DFT results

Q: What does transition-state theory on HSE06-D3(BJ)//r2SCAN+rVV10 give for the reaction RuO4 → RuO4* (in which the surface's Si-N bond parts) on amorphous Si3N4 with surface densities of 4.3 NH2 and 4.3 NH per nm² (1.16 nm² cell, gas at 10 Pa) (remark: r2SCAN+rVV10 missed its lab check on sticking probabilities; an electron probably moves on adsorption; an unconfirmed saddle; its edge-sharing tetrahedra may be unusually reactive; its electronic state is in doubt; one patch of a glass that a learned potential made; the slab has a lower form; with estimated vibrations)?
A: The Arrhenius activation energy of the reaction from the adsorbed state (250 °C) is 1.36 eV and the log10 of the rate constant of the reaction from the adsorbed state in s⁻¹ (250 °C) is 0.7.

Q: What does r2SCAN+rVV10 give for CF adsorbed on bare RuAl(110) (coverage 1.00 per nm², intact) (remark: at best metastable, as a reacted form is lower in r2SCAN+rVV10)?
A: The deformation energy of the surface is 0.15 eV, the deformation energy of the adsorbate is 0.05 eV, the interaction energy of the deformed adsorbate and surface is -5.59 eV, the nonlocal dispersion term of the adsorption energy is -0.16 eV, the zero-point energy change on adsorption is 0.08 eV and the highest harmonic wavenumber of the adsorbate is 1135 cm-1.

Q: What does r²SCAN give for a freestanding 0.66-nm-thick (100)-oriented thin film of tantalum phosphide (TaP) (I41md, No. 109) (4 atomic layers) (remark: not checked against measurements)?
A: The excess energy over the bulk crystal (0 K) is 0.836 eV/atom and the excess energy per nominal surface area (0 K) is 2.83 J/m².

Q: What does GGA-PBEsol give for TiO2 (rutile phase, 8-f.u. supercell, 1 Ti replaced with Si) ((001) film at +2% biaxial strain, space group C2, the ideal rutile cell's axes a ≤ b) (remark: not checked against measurements)?
A: The lattice constant a is 4.642 Å, the lattice constant b is 4.642 Å, the lattice constant c is 2.884 Å, the volume per formula unit is 31.06 Å³ and the largest deviation of a cell angle from 90° is 0.3 degrees.

Task: estimate the rev-vdW-DF2 result for the conversion of an adsorbed C5 ring to adsorbed CCCCC on Ir(211) (ring-C5: a ring of bare carbon atoms) (remark: not checked against measurements).
Answer: reaction energy (each species adsorbed separately) -1.39 eV

Task: estimate the r²SCAN result for an Ga3≡N• dangling bond near the Al₂SiO₅/GaN(0001) interface (1.1 Å into the GaN from interface 2, the N face, (000-1), of GaN against Al2SiO5, total charge +1, reaction: among the atoms of N-H + H on an anion, a step that breaks N-H, Al-O, O-H, O-Al, Al-O and Al-O and forms N-H, Al-O, O-Al, Al-O, O-Al and O-H) (remark: one path at one site in one model; an end point may not be fully relaxed; not checked against measurements).
Answer: energy of the final state relative to the neutral dangling bond alone, H2 in the gas and a hole at the valence edge of GaN -4.57 eV

Task: estimate the ωB97X-D3(BJ) result for gaseous TaCl4(OPh)⁻ (doublet, anion of: tetrachloro(phenoxo)tantalum).
Answer: Hirshfeld charge on the Ta atom 0.49 e, least positive Hirshfeld charge on one Cl atom -0.35 e, most positive Hirshfeld charge on one Cl atom -0.27 e, Hirshfeld charge on the phenoxo ligand -0.27 e, Hirshfeld spin population on the Ta atom 0.78 and lowest Hirshfeld spin population on one Cl atom 0.05

Task: estimate the a collision-limit estimate on PBE0-D3(BJ) result for the gas-phase reaction GaHBr2 → GaBr2 + H (remark: not checked against measurements).
Answer: log10 of an upper bound on the high-pressure rate constant in s⁻¹ (200 °C) -16.4, log10 of an upper bound on the high-pressure rate constant in s⁻¹ (300 °C) -10.6 and log10 of an upper bound on the high-pressure rate constant in s⁻¹ (400 °C) -6.6

Q: What does r2SCAN+rVV10//rev-vdW-DF2 give for dissociative splitting of Cl2(ads) to 2 Cl(ads) over Si-terminated NiSi2 (111) (remark: the same calculation in rev-vdW-DF2 missed its lab check; no saddle, as the path falls straight to the products; a reactant or product has no intact minimum)?
A: The energy of the proposed path's top relative to the gas-phase reactant is -0.70 eV.

Q: What does DD-RSH-CAM give for a platinum interstitial defect in B-tantalum pentoxide (C2/c, No. 15) (remark: a lower state may be missing; a further charge may be stable; this method missed its lab check)?
A: The lowest stable charge is 0.00 e.

Task: estimate the r²SCAN result for a substitutional nitrogen impurity (N_O) in amorphous In-Ga-Zn-O of composition In:Ga:Zn = 1:2:1 (at an O site originally bonded to Ga at 1.86 Å, In at 2.06 Å, In at 2.16 Å) (remark: a learned potential made the glass; not checked against measurements, and a related check on crystals missed; a single hole may be bound too weakly; one site in one model; may include the glass's own relaxation).
Answer: transition level below conduction band (+1/0) 0.92 eV, transition level below conduction band (0/-1) 0.46 eV, transition level above valence band (+1/0) 0.64 eV and transition level above valence band (0/-1) 1.11 eV

Task: estimate the rev-vdW-DF2 result for an adlayer of NO on Al-terminated Al3Ti(110) (1.4 nm² cell) (remark: the surface itself rearranges).
Answer: work function (4.3 per nm²) 4.86 eV

Task: estimate the rev-vdW-DF2//r2SCAN+rVV10 result for bis(ethylcyclopentadienyl)ruthenium adsorbed on chlorinated monoclinic HfO2(-111), with 2.3 terminal Cl and 6.9 bridging Cl per nm² (1.31 nm² cell) (remark: not checked against measurements; includes the strain of a crowded layer).
Answer: molecular adsorption energy (negative if bound) -0.63 eV

Q: What does HSE06 on r2SCAN geometries give for a Ga atom (bonded to 4 O; 3.00 Å from the defect) at interstitial H (charge +1; as a hydroxyl; nearest metals Ga at 2.4 Å, In at 2.7 Å, In at 2.7 Å, Ga at 3.0 Å and Zn at 3.3 Å) in amorphous In-Ga-Zn oxide (In:Ga:Zn = 1:3:2) (remark: such values missed their lab check; a learned potential made the glass)?
A: The quadrupole coupling C_Q of ⁷¹Ga is -7.6 MHz.

Q: What does GGA-PBEsol give for a single carbon atom on the (100) face of tungsten (remark: not checked against measurements)?
A: The adsorption energy from the free atom (negative if bound) is -9.766 eV.

Task: estimate the r²SCAN result for a Zn atom (bonded to 4 O at 1.92 to 2.01 Å) in amorphous InGaZnO4 of low density (4.75 g/cm³) (defect-free, quenched sample 6) (remark: such values missed their lab check; a learned potential made the glass).
Answer: quadrupole coupling C_Q of ⁶⁷Zn 24.4 MHz and field-gradient asymmetry η 0.86